Computed values

compound, symmetry, case, theory, result
NbBiBa2O6, #148, +1% isotropic strain within the (0001) plane, DFT-PBEsol, static relative permittivity 280.5
Y2LuInO, P4/mmm, -, SevenNet-l3i5 (machine-learned potential), single-crystal elastic constant C44 44.58 GPa; Poisson's ratio (Voigt–Reuss–Hill average) 0.335; polycrystalline longitudinal sound velocity 4.542 km s⁻¹; transverse elastic wave velocity in the polycrystal 2.261 km s⁻¹; θ_D^el 271.4 K